* trigonal MgPbSe3Sn in P3m1: HSE06 calculated smallest direct gap 0.653 eV, hole mass (harmonic mean over directions) 0.184 m_e
* orthorhombic CNSTl(010) in Pbcm, 6.7 Å thick film: HSE06 calculated smallest direct gap 3.273 eV
* orthorhombic GeI3Tl(010) in Pnma, 6.5 Å thick film: HSE06 calculated smallest direct gap 2.797 eV
* rhombohedral LuO3Y(0001) in R-3, 19.8 Å thick film: PBEsol calculated smallest direct gap 2.341 eV
* Ag2SiSe3 in P21/c: N12 calculated smallest direct gap 0.852 eV
* anticotunnite Li2O(001), 11.7 Å thick film: HSE06 calculated smallest direct gap 3.894 eV
* monoclinic HOSeY(010) in P21/m, 17.8 Å thick film: PBEsol calculated smallest direct gap 2.370 eV
* tetragonal HfO6ScTa in P42nm: PBEsol calculated smallest direct gap 3.523 eV